Computed values

RPA, on RPBE's structures predicts that the (101) surface of PdAu2 (Immm) (sites: 1) has an OH adsorption energy E_ads calculated within the random-phase approximation (RPA) of 1.18 eV. derived from HSE06, and from the study of a defect (r²SCAN, against HSE06's band edges, with one trapped carrier's self-interaction removed) predicts that Ga substituting for Ge (Ga(Ge)) in GeS2 (I-42d) has an energy distance of the dopant acceptor level from the valence or conduction band edge, whichever is closer of 0.85 eV. r²SCAN+rVV10 gives Ta3O6N (Cc) an E_f of -2.79 eV atom⁻¹. DFT-r2SCAN gives ScIn2GaO6 (R3) a mean atomic volume of 11.6 Å^3/atom. DFT-r2SCAN predicts that the (101) surface of ordered BeGe0.4Si0.6N2 (I-4) (remark: may be polar) has a surface energy γ of 3.07 J/m2. DFT-HSE06 gives LiIn2AsTeSe (P-4m2) a calculated bandgap of 1.09 eV. r²SCAN+rVV10 gives ordered MgSnAs0.5P1.5 (C2) an energy cost of the most favourable interchange of two atoms of different species of 0.87 eV. DFT-HSE06 predicts that InSe (P-3m1) has a calculated bandgap of 0.72 eV. In experiments on InSe (phase not stated), the band gap is 1.3 eV (300 K). DFT-r2SCAN predicts that RbCeSnSe4 (P4/nbm) has a mean atomic volume of 32.5 Å^3/atom. DFT-PBEsol gives Mo2TcSi (P42/n) a mass per unit volume of 9.15 g cm⁻³, a decomposition energy ΔEd (compound minus competing phases) of 134 meV atom⁻¹ and an electronic DOS g(EF) of 0.62 per eV per atom. DFT-r2SCAN gives the (01-1) surface of SrYMgTaO6 (P-1) a surface energy γ of 1.42 J/m2. DFT-r2SCAN predicts that NdZnAsO (P63mc) has a mean atomic volume of 18.9 Å^3/atom.